Compound & Symmetry & Theory & Result \\
\hline
CdSnZn$_{2}$Te$_{4}$ & I$\bar{4}$ & r2SCAN+D3(BJ)-ATM & volume 33.6 Å³ per atom \\
Ti$_{3}$Mo & Imma & WC & density of states within about 0.4 eV of the Fermi level 1.418 states/eV per atom \\